First-principles data

Calculations on the 20 non-hydroxyl O atoms (those within 4 Å of the defect) at an O vacancy holding two H (charge +2; as one H on metal and a hydroxyl; the missing O was bonded to 3 In and 1 Ga; nearest metals Ga at 2.0 Å, In at 2.1 Å, In at 2.2 Å, In at 2.4 Å and In at 3.6 Å) in amorphous ternary oxide containing indium and gallium in a mole ratio of 3 to 1 with r²SCAN (remark: not checked against measurements; a learned potential made the glass; without the cell's charged background, about 0.2 eV higher per unit of positive charge) yield an initial-state ⟨EB(defect) − EB(no defect)⟩ for the O 1s level of the same atoms of 0.21 eV.

Calculations on the 12 O atoms (those within 4 Å of the defect) at an O vacancy (charge +2; the missing O was bonded to 1 Ga and 3 Zn; nearest metals Zn at 2.1 Å, Ga at 2.3 Å, Zn at 2.5 Å, Zn at 2.7 Å and Zn at 2.9 Å) in amorphous Ga-Zn oxide (Ga:Zn = 1:2) with r²SCAN (remark: not checked against measurements; a learned potential made the glass; includes a lasting rearrangement of the glass; without the cell's charged background, about 0.2 eV higher per unit of positive charge) yield an initial-state ⟨EB(defect) − EB(no defect)⟩ for the O 1s level of the same atoms of 0.25 eV.

Calculations on the 11 O atoms (those within 4 Å of the defect) at an O vacancy holding one H (charge -1; as H on metal; the missing O was bonded to 1 In and 3 Zn; nearest metals Zn at 1.8 Å, Zn at 2.0 Å, Zn at 2.2 Å, In at 2.7 Å and Zn at 3.0 Å) in amorphous ternary oxide containing indium and zinc in a mole ratio of 1 to 5 with r²SCAN (remark: not checked against measurements; a learned potential made the glass; it may ionize in a larger cell; metals trap two of the electrons, and in HSE06 such forms are almost never as stable as charge +1; includes a lasting rearrangement of the glass; without the cell's charged background, about 0.2 eV higher per unit of positive charge) yield an initial-state ⟨EB(defect) − EB(no defect)⟩ for the O 1s level of the same atoms of 0.07 eV.

With r²SCAN, we obtain for the 14 non-hydroxyl O atoms (those within 4 Å of the defect) at interstitial H (charge +1; as a hydroxyl; nearest metals Ga at 2.4 Å, Ga at 2.4 Å, Zn at 2.4 Å, Ga at 2.8 Å and Zn at 3.1 Å) in amorphous indium gallium zinc oxide with an atomic ratio of In:Ga:Zn = 1:4:1 (remark: not checked against measurements; a learned potential made the glass; without the cell's charged background, about 0.2 eV higher per unit of positive charge) an initial-state ⟨EB(defect) − EB(no defect)⟩ for the O 1s level of the same atoms of 0.18 eV.